| crystal | space group | theory | calculated band gap with spin-orbit coupling [eV] |
|---|---|---|---|
| Sr2BiMgO6 | P21/c | DFT-r2SCAN | 0.00 |
| WMoNi2P4 | P-6m2 | DFT-r2SCAN | 0.00 |
| Pt2Ta9S6 | P-62m | DFT-r2SCAN | 0.00 |
| CaMgHgPb | F-43m | DFT-HSE06 | 0.00 |
| Ta2Ni7 | C2/m | DFT-r2SCAN | 0.00 |
| Sc4SiCSb | Cmcm | DFT-r2SCAN | 0.00 |
| Zn2GaTe4 | I-42m | r2SCAN+rVV10 | 0.00 |
| FrYbS2 | R-3m | r2SCAN+rVV10 | 0.00 |
| Co2VTe3 | P21/m | r2SCAN+rVV10 | 0.00 |
| Ca2Bi3 | Pnna | r2SCAN+rVV10 | 0.00 |
| BaBi4Cu3O12 | Im-3 | r2SCAN+U | 0.00 |
| La3Sb2Te | P-3m1 | r2SCAN+rVV10 | 0.00 |
| SrPd2SnBi | P4/nmm | DFT-r2SCAN | 0.00 |
| Rb4InSbBr12 | P4/mmm | DFT-HSE06 | 0.96 |
| AuZr2S4 | Fd-3m | DFT-HSE06 | 0.00 |
| CaPt | P6_3/mmc | DFT-r2SCAN | 0.00 |